Calculations on FeAl₂VO₆ [R3, No. 146] (start: HSE06) with spin-polarised G₀W₀@HSE06 (with r²SCAN+U's spin-orbit coupling added) yield a band gap by G0W0 from HSE06 with spin-orbit coupling of 2.72 eV, a splitting of the conduction edge between the spins by G0W0 from HSE06 with spin-orbit coupling of 1.89 eV and a margin from the conduction edge up to the lowest empty d level by G0W0 from HSE06 with spin-orbit coupling of 0.00 eV.
Calculations on CdNi₃XeO₈ [R3̄m, No. 166] (start: HSE06) with spin-polarised G₀W₀@HSE06 (with r²SCAN+U's spin-orbit coupling added) yield a band gap by G0W0 from HSE06 with spin-orbit coupling of 3.34 eV, a splitting of the conduction edge between the spins by G0W0 from HSE06 with spin-orbit coupling of 0.00 eV and a margin from the conduction edge up to the lowest empty d level by G0W0 from HSE06 with spin-orbit coupling of 2.20 eV.
With spin-polarised G₀W₀@HSE06 (with r²SCAN+U's spin-orbit coupling added), we obtain for FeVO₃ [R3̄, No. 148] (start: HSE06) a band gap by G0W0 from HSE06 with spin-orbit coupling of 1.64 eV, a splitting of the conduction edge between the spins by G0W0 from HSE06 with spin-orbit coupling of 1.93 eV and a margin from the conduction edge up to the lowest empty d level by G0W0 from HSE06 with spin-orbit coupling of 0.00 eV.